When InRhRuSb4 (P2_1/c) is calculated with r2SCAN+rVV10, the cell volume per atom is 21.4 A^3/atom.
When Sr5P2O2 (Ima2) is calculated with r2SCAN+rVV10, the ΔHf is -2.04 eV per atom.